According to DFT (r2SCAN), ZrGeSi₂O₈ in P2/m, no. 10 has an electron effective mass m* of 0.74 m_e.
According to DFT (LDA), ZrTiO₄ in Cmmm, no. 65 (+0.5% biaxial strain in the (001) plane) (remark: doubtful) has an electron effective mass m* of 0.87 m_e.
At the DFT (r2SCAN) level, SnSiO₄ in Cc, no. 9 (-1.5% uniaxial strain along [100], other dimensions held) shows an electron effective mass m* of 0.76 m_e.
At the rVV10 level, MnSbS₃ in R3̄, no. 148 (-2.4% biaxial strain in the (0001) plane) shows an electron effective mass m* of 0.82 m_e.